First-principles data

Ge15Si in No. 42, Al substituting for Ge (site 4 of 5), 1 in 30 by r2SCAN => a 8.001 Å, b-axis lattice constant 7.988 Å, unit-cell parameter c 22.71 Å, mean dopant-site bond length (CN = 4) 2.457 Å, change in average atomic volume 0.238 %
Tb3Mn3Ga2Si in No. 157, Al substituting for Ga, 1 in 6 by PBEsol => a 6.929 Å, unit-cell parameter c 3.903 Å, mean dopant-site bond length (CN = 9) 2.868 Å, change in average atomic volume 0.393 %
AgSbF4 in No. 123 by r2SCAN => a 3.860 Å, unit-cell parameter c 5.835 Å, density 5.837 g/cm^3, mean distance to the closest neighbouring atom 2.354 Å, mean Sb–neighbor distance (8 nearest neighbors) 2.319 Å
Y2Pt2Bi in P4/mbm, Hf substituting for Y, 1 in 12 by r2SCAN => a 7.953 Å, unit-cell parameter c 3.564 Å, mean dopant-site bond length (CN = 6) 2.778 Å, change in average atomic volume -0.980 %
Zr5TiZn6 in No. 65 by r2SCAN => a 4.650 Å, b-axis lattice constant 13.95 Å, unit-cell parameter c 6.601 Å
TiCu3Zn4 in No. 123, Pd substituting for Cu (site 3 of 3), 1 in 12 by PBEsol => a 3.911 Å, unit-cell parameter c 6.877 Å, mean dopant-site bond length (CN = 12) 2.647 Å, change in average atomic volume 0.948 %
L10 AuCu in No. 123, Ge substituting for Au, 12.5% Ge by r2SCAN => a 2.887 Å, unit-cell parameter c 3.468 Å, mean dopant-site bond length (CN = 12) 2.717 Å, change in average atomic volume -0.496 %
TaTe2 (tantalum ditelluride) in No. 8 by rev-vdW-DF2 => a 6.379 Å, b-axis lattice constant 3.685 Å, unit-cell parameter c 13.82 Å, density 9.029 g/cm^3, mean distance to the closest neighbouring atom 2.797 Å, mean Te–neighbor distance (3 nearest neighbors) 2.799 Å [expt.: TaTe2 (monoclinic, C2/m): density 9.4 g/cm³ (298 K)]
MnIrPtGa in No. 119, Au substituting for Ir, 1 in 8 by PBEsol => a 3.976 Å, unit-cell parameter c 7.085 Å, mean dopant-site bond length (CN = 12) 2.752 Å, change in average atomic volume 1.012 %
Mg4La2NiAu in No. 38 by r2SCAN => a 8.177 Å, b-axis lattice constant 4.481 Å, unit-cell parameter c 10.31 Å, density 5.543 g/cm^3, mean distance to the closest neighbouring atom 2.788 Å, minimum atomic pair distance r_min 2.721 Å
Ba2AuSb, slab cut parallel to the (110) plane, about 12 Å thick (on the ordered crystal's own axes) by PBEsol => a 5.732 Å, b-axis lattice constant 8.107 Å, mean distance to the closest neighbouring atom 3.351 Å, vertical height h between the lowest and highest atoms 8.585 Å
Ti3FeN in No. 63, S substituting for N, 1 in 6 by r2SCAN => a 3.026 Å, b-axis lattice constant 10.45 Å, unit-cell parameter c 8.199 Å, mean dopant-site bond length (CN = 6) 2.295 Å, change in average atomic volume 3.326 %
Cd3HgS2Te2 in No. 38 by r2SCAN => a 4.420 Å, b-axis lattice constant 8.828 Å, unit-cell parameter c 12.37 Å
Zr2FePtSb2 in I-42d by HSE06 => a 6.216 Å, unit-cell parameter c 12.31 Å, density 9.452 g/cm^3, mean distance to the closest neighbouring atom 2.648 Å, mean Sb–neighbor distance (10 nearest neighbors) 2.933 Å
Cd3HgS4 in No. 215, Ga substituting for Hg, 1 in 4 by r2SCAN => a 5.885 Å, mean dopant-site bond length (CN = 4) 2.324 Å, change in average atomic volume -0.575 %
Ag3Al4 in R3m, Ga substituting for Al (site 4 of 4), 1 in 16 by r2SCAN => a 2.922 Å, unit-cell parameter c 46.74 Å, mean dopant-site bond length (CN = 12) 2.856 Å, change in average atomic volume 0.156 %